Crystal; Space group; Method; Result; experiment
orthorhombic FeCoMnNi; Pmmm; MACE-MPA-0 (machine-learned potential); "G_VRH 85.63 GPa; VRH-averaged elastic modulus E 215.8 GPa; VRH Poisson's ratio 0.260; longitudinal wave speed cL in a polycrystal 5.665 km s⁻¹; polycrystalline transverse sound velocity 3.226 km s⁻¹; elastic Debye temperature θD 472.6 K"; FeCoMnNi (Fm-3m): shear modulus = 77 GPa (polycrystal), Poisson's ratio = 0.22 (polycrystal)
In4PSb3; P-4m2; SevenNet-l3i5 (machine-learned potential); "G_VRH 15.72 GPa; VRH-averaged elastic modulus E 41.86 GPa; C11 63.33 GPa; C12 25.67 GPa; C13 33.75 GPa; C33 60.47 GPa"; -
trigonal In2AlN3; P3m1; PET-OMAD-S (machine-learned potential); "G_VRH 60.44 GPa; VRH-averaged elastic modulus E 159.6 GPa; C11 238.5 GPa; C12 101.9 GPa; C13 90.08 GPa; C33 295.4 GPa"; -
tetragonal KTaO2S; P4mm; PET-OMat-S (machine-learned potential); "G_VRH 38.86 GPa; VRH-averaged elastic modulus E 97.39 GPa; C11 173.6 GPa; C12 71.64 GPa; C13 35.79 GPa; C33 59.45 GPa"; -